Computed values

At the r2SCAN+rVV10 shifted to the HSE06 gap level, NbBr3 [P-1] shows a long-wavelength refractive index of 2.56, a high-frequency relative permittivity of 6.54, a 589 nm refractive index of 2.78, a Δn(λ → ∞) of 0.536, a birefringence Δn at 589 nm of 1.429 and an energy at which direct absorption first reaches 1 per micrometre of 1.21 eV.
At the r2SCAN+rVV10 shifted to the HSE06 gap level, CsScSiS4 [P21/m] shows a long-wavelength refractive index of 2.20, a high-frequency relative permittivity of 4.86, a 589 nm refractive index of 2.30, a Δn(λ → ∞) of 0.093, a birefringence Δn at 589 nm of 0.119 and an Abbe number of 16.
At the r2SCAN+rVV10 shifted to the HSE06 gap level, K3PrTm2Te6 [C2/m] shows a long-wavelength refractive index of 2.49, a high-frequency relative permittivity of 6.22, a 589 nm refractive index of 2.79, a Δn(λ → ∞) of 0.177, a birefringence Δn at 589 nm of 0.319 and an energy at which direct absorption first reaches 1 per micrometre of 2.82 eV.
At the r2SCAN shifted to the HSE06 gap level, Y(SH)3 [P63/m] shows a long-wavelength refractive index of 2.16, a high-frequency relative permittivity of 4.65, a 589 nm refractive index of 2.23, a Δn(λ → ∞) of 0.002, a birefringence Δn at 589 nm of 0.005 and an Abbe number of 21.
At the r2SCAN+rVV10 shifted to the HSE06 gap level, Ba2OS [Cmc21] shows a long-wavelength refractive index of 1.99, a high-frequency relative permittivity of 3.97, a 589 nm refractive index of 2.07, a Δn(λ → ∞) of 0.025, a birefringence Δn at 589 nm of 0.039 and an Abbe number of 17.
At the r2SCAN shifted to the HSE06 gap level, CsGdCr2O8 [P-3m1] shows a long-wavelength refractive index of 1.87, a high-frequency relative permittivity of 3.51, a 589 nm refractive index of 1.94, a Δn(λ → ∞) of 0.024, a birefringence Δn at 589 nm of 0.019 and an Abbe number of 17.
According to r2SCAN shifted to the HSE06 gap, Sr3GeO5 [P-43m] has a long-wavelength refractive index of 1.76, a high-frequency relative permittivity of 3.11, a 589 nm refractive index of 1.79, an Abbe number of 38, an energy at which direct absorption first reaches 1 per micrometre of 3.91 eV and a computed optical absorption onset relative to Eg of 0.07 eV.
At the r2SCAN shifted to the HSE06 gap level, K3Co2H9 [P63/mmc] shows a long-wavelength refractive index of 1.68, a high-frequency relative permittivity of 2.82, a 589 nm refractive index of 1.71, a Δn(λ → ∞) of 0.109, a birefringence Δn at 589 nm of 0.122 and an Abbe number of 31.
At the r2SCAN+rVV10 shifted to the HSE06 gap level, K2Bi8Se13 [C2/m] shows a long-wavelength refractive index of 3.58, a high-frequency relative permittivity of 12.8, a 589 nm refractive index of 4.83, a Δn(λ → ∞) of 0.313, a birefringence Δn at 589 nm of 0.994 and an energy at which direct absorption first reaches 1 per micrometre of 1.66 eV.
According to r2SCAN+rVV10 shifted to the HSE06 gap, K3Ho3PaS8 [R-3m] has a long-wavelength refractive index of 2.11, a high-frequency relative permittivity of 4.43, a 589 nm refractive index of 2.23, a Δn(λ → ∞) of 0.142, a birefringence Δn at 589 nm of 0.239 and an energy at which direct absorption first reaches 1 per micrometre of 2.02 eV.
At the r2SCAN shifted to the HSE06 gap level, GdLuCu2O2Te2 [P4mm] shows a long-wavelength refractive index of 2.84, a high-frequency relative permittivity of 8.09, a 589 nm refractive index of 3.17, a Δn(λ → ∞) of 0.023, a birefringence Δn at 589 nm of 0.092 and an energy at which direct absorption first reaches 1 per micrometre of 2.28 eV.
At the r2SCAN+U shifted to the HSE06 gap level, MnGaTeO6 [C2/c] shows a long-wavelength refractive index of 2.15, a high-frequency relative permittivity of 4.61, a 589 nm refractive index of 2.30, a Δn(λ → ∞) of 0.031, a birefringence Δn at 589 nm of 0.062 and an energy at which direct absorption first reaches 1 per micrometre of 2.50 eV.